Ba2HfTaO6 [P4/mmm] was studied in MACE-MPA-0 (machine-learned potential), where its C44 equals 67.89 GPa and its Poisson's ratio (Voigt–Reuss–Hill average) equals 0.281.
Within PET-OMAD-S (machine-learned potential), Sn2GeSeTe2 [P3m1] is found to have a C44 of 30.15 GPa and a Poisson's ratio (Voigt–Reuss–Hill average) of 0.271.
Within PET-OMat-S (machine-learned potential), TaNb5N6 [P-6m2] is found to have a C44 of 196.8 GPa and a Poisson's ratio (Voigt–Reuss–Hill average) of 0.229.
NaLiTaNbO6 [R3] was studied in r2SCAN meta-GGA, where its C44 equals 59.20 GPa, its ω_max(Γ) of the simulation cell equals 920.1 cm^-1, its Poisson's ratio (Voigt–Reuss–Hill average) equals 0.260, its longitudinal sound speed in the polycrystalline material equals 6.000 km s⁻¹, its isotropic aggregate V_S equals 3.417 km s⁻¹ and its Debye temperature from elastic constants equals 503.4 K.